{"formula": "ordered Y2Sn0.5Si0.5S", "sg": "I-4m2", "xc": "DFT-HSE06", "volume per atom [Å³/atom]": 24.5}
{"formula": "Ca3PbSe4", "sg": "Imma", "xc": "PET-OMat-S (machine-learned potential)", "volume per atom [Å³/atom]": 27.5}